Compound  Space group  Case  Method  Remark  Result
NH₂NH on Ru(0001) precovered with C7H11 (2,4-dimethylpentadienyl) at 1.3 per nm²  -  1.59 nm² cell, dmpd: 2,4-dimethylpentadienyl  rev-vdW-DF2  this method missed its lab check on clean surfaces  formation energy with NH₃(g) and H₂(g) as reference states 0.34 eV
monoclinic zirconia  #14  Ir_Zr defect, charge -2, spin 1/2, about C1 symmetry, nucleus: Zr with 7 O at 2.06 to 2.29 Å and 1 Ir at 2.83 Å, 2.83 Å from the atom with the most spin  r²SCAN on HSE06 geometries  hardly checked against measurements for such a metal; this charge is never the stable one; the isotropic part is numerically unsure by about 3 MHz; the isotropic part lacks core polarization; in a test radical the isotropic part was over 25% off the all-electron value  a_iso(⁹¹Zr) 2.44 MHz
hydroxylated α-Al₂O₃(0001) surface with 15.3 bridging OH groups per nm²  -  Cl atom (in Cl5Mo; bonded to Mo; accepting an H bond from O; one of 5 alike) of reacted MoCl5 (turned into Cl5HMoO (with OH from the slab, with no bond to the surface)), at a coverage of 0.73/nm²  HSE06 ΔSCF on r²SCAN+rVV10 geometries  not checked against measurements; other products may be lower  EB(Cl 2p3/2) − EB(Cl 2p3/2, Cl bonded to H in HCl gas) -4.77 eV
gaseous GeMeF  -  name: fluoro(methyl)germanium  binary-encounter-Bethe (BEB) theory on G0W0 levels//ωB97X-D3(BJ)  not checked against measurements  total electron impact ionisation cross-section at 70 eV 7.65 Å²; total electron impact ionisation cross-section at 100 eV 7.51 Å²; total electron impact ionisation cross-section at 200 eV 6.06 Å²; total electron impact ionisation cross-section at 500 eV 3.61 Å²; total electron impact ionisation cross-section at 1000 eV 2.20 Å²
H₂O₂-mediated Al–O bond scission in the Al₂O₃ model cluster AlF₂(H₂O)-OAl(OH)₂(H₂O) in water without cleavage of the etchant's O–O bond  -  3 additional explicit waters, etchant concentration 1 mol/L, via initial coordination of the entering group to the metal  PBE0-D3(BJ)/SMD//B3LYP-D4  this method missed its lab check; the metal has fewer neighbors than in many solids, so may react far more easily than its film; the metal may hold too few waters; ωB97M-V's barriers on metals are below measured ones; forms with a further bridge, which can be much lower, were left out  overall free-energy barrier ΔG‡ (25 °C, largest climb from the reactants or any earlier minimum) 62.3 kJ mol⁻¹; log10 of the Eyring rate constant per bond (s⁻¹) at 25 °C and 1 M etchant 1.9
WO3  P21/c  Sc on W's site  DD-RSH-CAM  this charge state isn't settled  dNN(Sc–O) at q = 0 1.93 Å; displacement of Sc from the lattice site in charge state 0 0.40 Å; dNN(Sc–O) at q = -3 1.98 Å; displacement of Sc from the lattice site in charge state -3 0.07 Å
interstitially incorporated O close to where the Al₂O₃ film meets the 4H-SiC(0001) substrate  -  5.0 Å inside 4H-SiC at interface 2 with Al₂O₃ (C face, (000-1)), bonds to 1 C plus 2 Si in the +2 charge state and to 3 Si in the -2 charge state  HSE  one site in one model; involves a charge that breaks a bond of the interface's own; this method missed its lab check  ε(-1/-2) − E_VBM, a-Al₂O₃ 5.52 eV; thermodynamic transition level (-1/-2), energy below the conduction band minimum of amorphous Al₂O₃ -0.08 eV
AlN with an amorphous structure  -  reaction Al-N + H2S → Al-SH + H-N of one molecule with one Al-N bond, for the bond with the lowest-lying transition state identified  r²SCAN on r²SCAN+rVV10 geometries  barely checked against measurements; a learned potential made the glass; probably about 0.2 eV too low, to judge by coupled cluster on molecules; the search is unsure in glasses with a metal; the molecule may have easier ways to react; the attacked bond doesn't fully break  ETS − E(lowest state of the molecule beside the bond) 0.59 eV